Q: What does GAM give for Cu<sub>2</sub>GeTe<sub>3</sub> [Fdd2] (remark: doubtful: it includes the strain energy of another functional's geometry)?
A: The relative total energy (Cc phase taken as zero) is 1.24 meV atom⁻¹.